Calculated properties

At the r²SCAN+rVV10//rev-vdW-DF2 level, the reaction Ni(dmap)2(g) + 2 SiH4(g) → NiSi2(s) + CH3N(CH3)CH2C(CH3)O(g) + CH3NCH2(g) + 3/2 C2H2(g) + 11/2 H2(g) + H2O(g) (dmap: 1-dimethylamino-2-propoxide) (remark: this method missed its lab check, putting depositions too far uphill) shows a reaction energy without zero-point or thermal corrections of 4.71 eV, a ΔG_rxn (200 °C, each gas at 1 bar) of -1.12 eV, a ΔG_rxn (300 °C, each gas at 1 bar) of -2.17 eV and a ΔG_rxn (400 °C, each gas at 1 bar) of -3.23 eV.

According to r²SCAN+rVV10, an S atom (bonded to 2 C, and to Hf of the surface) of intact adsorbed thiophene on hydroxylated m-HfO₂(1̄11) with terminal and bridging OH coverages of 2.3 and 2.3 nm⁻² (adsorption density 0.76 nm⁻²) has a sulfur–carbon bond length of 1.72 Å, a S–Hf(surf) bond length of 2.92 Å and a vertical distance above the highest heavy atom of the adsorbate-free surface of 1.2 Å.

At the r²SCAN level, Si3N4 in P63/m (β-Si3N4-type structure, in uniaxial strain normal to (11-20), lateral lattice held) shows a bond distance r_Si–N (bond with the largest elongation, ε_tensile = 24%) of 2.352 Å.

At the PBE0-D3(BJ)//ωB97X-D3(BJ) level, the gas-phase silylation Pt(MeCp)(CH3)3 + SiH4 → Pt(SiH3)(CH3)3 + MeCpH (MeCpH: 1-methylcyclopentadiene) (remark: not checked against measurements) shows an activation enthalpy at 298 K relative to the separated reactants on the singlet surface of 116.5 kJ mol⁻¹.